Computed values

Task: estimate the PBEsol on rescaled r²SCAN geometries result for an unsupported 0.65-nm-thick nanosheet with (111) faces, made of Al2 Sc1 (Fd-3m, No. 227) (5-atomic-layer slab, Al-terminated on both sides, unrelaxed spacing of 1.64 Å to the subsurface Sc layer) (remark: not checked against measurements).
Answer: excess energy with respect to bulk at 0 K with metallic aluminum as the reference for surplus atoms 0.361 eV/atom and E_excess/A_nominal at 0 K (surplus atoms vs. metallic Al) 1.06 J/m^2

Task: estimate the r²SCAN+rVV10 result for the reaction Sr-O + H2 → Sr-H + H-O of one molecule with one Sr-O bond in SrTiO3 (amorphous) (at one 2.54 Å bond picked for a low transition state, with the attacked Sr bonded to 7 O, and the leaving O to 1 Ti and 3 Sr at angles of 100°, 104° and 146° to the bond, in the product) (remark: a learned potential made the glass; other bonds change too; reducing the cations instead may be far more favourable; the attacked bond doesn't fully break).
Answer: partial charge of the attacked strontium from Bader analysis 1.62 e, partial charge (Bader) on the leaving O -1.32 e, Bader effective charge of the attacking H atom from the molecule -0.64 e and Bader charge on the transferred H atom 0.54 e

Q: What does rev-vdW-DF2 give for the CH3C(C)NC adsorbate on the CoAl(110) slab with mixed Al–Co termination and a pre-existing Al adlayer of 14.3 atoms/nm² (periodic surface cell of 0.91 square nanometres) (remark: this method missed its lab check on clean surfaces)?
A: The formation energy taking CH4(g), NH3(g) and H2(g) as reference states is 5.30 eV.

Task: estimate the PBEsol ΔSCF on r²SCAN+rVV10 geometries result for a C atom (in C8H13Pt; bonded to 3 H and Pt; C-Pt 2.02 Å) of the adsorbed product of the step Pt(MeCp)Me3 → Pt(MeCp)Me2* + Me* on clean Rh(111) surface (θ = 1.01 nm⁻²) (remark: its lab check passed, but had no case like this; the product may have lower forms).
Answer: C 1s binding energy (referenced to the Fermi level, calibrated to one measured line) 283.31 eV

Q: What does rev-vdW-DF2 give for a HfSSe (S-Hf-Se from the bottom) on HfSe2 bilayer in AbC BcA stacking (sites labeled bottom to top, uppercase for anions and lowercase for cations, strained to the same lattice parameter) (remark: not checked against measurements; sensitive to the choice of valence shells)?
A: The total energy relative to the AbC AbC-stacked bilayer is 28.51 meV per unit cell and the interlayer gap Δz between the interfacial atomic planes is 3.139 Å.

Q: What does PBEsol on r²SCAN geometries give for Ge-for-Zr substitution in amorphous ZrB2 (unweighted average over sites) (remark: not checked against measurements; a learned potential made the glass; some hops differ from the host atom's; sites were chosen for an easy hop of the host's atom)?
A: The Eb(solute–V_Zr), neighbouring pair, positive for attraction is 0.20 eV.

Task: estimate the LAK ΔSCF on r²SCAN geometries result for the metal atom (of those within 4 Å) whose 1s level changes most at an O vacancy (charge +2) in amorphous gallium zinc oxide with an atomic Ga:Zn ratio of 1:1 (remark: not checked against measurements; a learned potential made the glass; some sites include a lasting rearrangement of the glass).
Answer: intersite spread in the chemical shift of the Ga 2p photoelectron binding energy (1σ, restricted to the 9 sites where that atom is Ga) 0.23 eV

Q: What does HSE06 on r²SCAN geometries give for a Zn atom (bonded to 4 O at 1.92 to 2.02 Å) (the lower in coupling of 2 such) in amorphous gallium zinc oxide with an atomic Ga:Zn ratio of 1:5 (pristine, quenched model 5) (remark: such values missed their lab check; a learned potential made the glass)?
A: The QCC C_Q for Zn-67 is -21.1 MHz.